DFT results

TaPd2Pt5 in I4/mmm; r²SCAN; elastic stiffness C11 303 GPa; elastic stiffness C12 218 GPa; elastic stiffness C13 205 GPa; elastic stiffness C33 305 GPa; elastic stiffness C44 105 GPa; elastic stiffness C66 109 GPa
Rb3Dy2ErS6 in C2/m; r2SCAN+rVV10; a-axis electron effective mass 0.48 m₀; me* along b 0.48 m₀; out-of-plane (⊥ ab) electron effective mass m* 0.66 m₀
BaAgSe2 in P4/mmm; r2SCAN+rVV10; plasma energy 4.00 eV; r.m.s. Fermi speed 7.80 ×10⁵ m/s; λ × ρ0 27.1 ×10⁻¹⁶ Ω m²; minimum plasma frequency 0.45 eV; maximum plasma frequency 4.89 eV; resistivity scaling figure of merit ρλ for the best axis 18.3 ×10⁻¹⁶ Ω m²
Sr4In3Sn in Pmm2, no. 25; r²SCAN; smallest indium–indium separation d_min 2.99 angstrom; nearest-neighbour bond length d(In–Sn) 3.00 angstrom; nearest-neighbour bond length d(Sr–In) 3.48 angstrom; nearest-neighbour bond length d(Sr–Sn) 3.48 angstrom